Computed values

Co2NiSi6 (Immm), +1% uniaxial strain along [001]; GFN1-xTB (tight binding); atomic volume: 14.0 A^3/atom
Ge5SiN8 (Pm), +2% biaxial strain in the (100) plane; DFT-r2SCAN; calculated smallest direct gap: 2.777 eV
SrBi2O4, atomically thin sheet, +1.5% biaxial strain in its plane; PBE+D3; calculated smallest direct gap: 2.954 eV
Pd2Ni2GeSi3 (Pm), +3% biaxial strain in the (001) plane, other dimensions held; AM05; calculated band gap: 0.00 eV